DFT results

At the HSE06 hybrid DFT level, ZnGaAlS2O2 [C2] (+2% biaxial strain in the (001) plane) shows a distance from Al to its farthest first-shell neighbor of 1.784 Å and a strain along the (001) plane normal of -1.079 %.
At the SCAN0 level, SiSn [No. 187] (under 1.5 GPa pressure) (remark: doubtful: the cell may not be fully relaxed) shows a volume per atom of 25.9 Å^3/atom.
According to r2SCAN meta-GGA, F2HNa3 [No. 164] has a lowest zone-center optical phonon frequency (negative if imaginary) of 122.5 1/cm.
At the r2SCAN meta-GGA level, Ga2NP [R3m] (+3% biaxial strain in the (0001) plane) shows a lowest zone-center optical phonon frequency (negative if imaginary) of 72.28 1/cm.